crystal  symmetry  theory  remark  result
orthorhombic MoGe2  -  r2SCAN with spin–orbit coupling  The undoped crystal's own electrons and holes change the coefficient by 10 μV/K or more up to 10²¹ per cm³ at 300 K, up to 10²¹ at 600 K and up to 10²¹ at 900 K, and the second set's often at heavier doping and lower temperature too. Those values, of which some even have their sign reversed, hang on the overlap, and on giving electrons and holes the same relaxation time  intrinsic thermopower at 900 K -7 uV/K
BaP4Te2  Pnma  r2SCAN with spin–orbit coupling  The undoped crystal's own electrons and holes change the coefficient by 10 μV/K or more up to 10¹⁸ per cm³ at 900 K, and the second set's often at heavier doping and lower temperature too. Those values hang on the gap, and on giving electrons and holes the same relaxation time. r2SCAN usually makes a gap too narrow. HSE06 gives these bands a gap of 1.64 eV  intrinsic thermopower at 600 K -243 uV/K
Ru2Ge3  Pbcn  DFT-HSE06  -  intrinsic thermopower at 600 K 581 uV/K; intrinsic thermopower at 900 K 389 uV/K
Ba3Bi2O6  I4/mmm  r2SCAN with spin–orbit coupling  The undoped crystal's own electrons and holes change the coefficient by 10 μV/K or more up to 10¹⁸ per cm³ at 600 K and up to 10¹⁹ at 900 K, and the second set's often at heavier doping and lower temperature too. Those values hang on the gap, and on giving electrons and holes the same relaxation time. r2SCAN usually makes a gap too narrow. HSE06 gives these bands a gap of 1.00 eV  intrinsic thermopower at 300 K 419 uV/K
tetragonal PbCsBr3  -  HSE06 with spin–orbit coupling  -  intrinsic thermopower at 600 K 1 uV/K
ThPSe  P4/nmm  r2SCAN with spin–orbit coupling  The undoped crystal's own electrons and holes change the coefficient by 10 μV/K or more up to 10²¹ per cm³ at 300 K, up to 10²¹ at 600 K and up to 10²¹ at 900 K, and the second set's often at heavier doping and lower temperature too. Those values hang on the overlap, and on giving electrons and holes the same relaxation time. r2SCAN can close a real gap  intrinsic thermopower at 300 K 0 uV/K; intrinsic thermopower at 600 K 1 uV/K; intrinsic thermopower at 900 K 3 uV/K
Al2Se5  C2/m  HSE06 with spin–orbit coupling  -  intrinsic Seebeck coefficient along the direction of highest electrical conductivity at 900 K -469 uV/K; zero-doping Seebeck coefficient at 900 K in the second most conductive principal direction -367 uV/K; zero-doping Seebeck coefficient at 900 K in the third most conductive principal direction -140 uV/K
NdRbTe2  R-3m  r2SCAN with spin–orbit coupling  -  intrinsic thermopower at 600 K -43 uV/K
SnSiP3  Pnma  HSE06 with spin–orbit coupling  -  intrinsic thermopower at 300 K 1 uV/K; intrinsic thermopower at 900 K -1 uV/K
Bi2Ge3Te6  R3m  r2SCAN with spin–orbit coupling  The undoped crystal's own electrons and holes change the coefficient by 10 μV/K or more up to 10²⁰ per cm³ at 300 K, up to 10²⁰ at 600 K and up to 10²⁰ at 900 K, and the second set's often at heavier doping and lower temperature too. Those values, of which some even have their sign reversed, hang on the overlap, and on giving electrons and holes the same relaxation time. r2SCAN can close a real gap. HSE06 gives these bands no gap  intrinsic thermopower at 300 K -9 uV/K; intrinsic thermopower at 600 K -21 uV/K; intrinsic thermopower at 900 K -20 uV/K
LuTlTe2  R-3m  HSE06 with spin–orbit coupling  -  Seebeck coefficient Sa of the undoped material at 900 K -3 uV/K
In4RhCa  Pmma  r2SCAN with spin–orbit coupling  The undoped crystal's own electrons and holes change the coefficient by 10 μV/K or more up to 10²⁰ per cm³ at 300 K, up to 10²¹ at 600 K and up to 10²¹ at 900 K, and the second set's often at heavier doping and lower temperature too. Those values hang on the overlap, and on giving electrons and holes the same relaxation time. HSE06 gives these bands no gap  intrinsic c-axis thermopower at 300 K 1 uV/K; intrinsic c-axis thermopower at 600 K 1 uV/K; intrinsic c-axis thermopower at 900 K 2 uV/K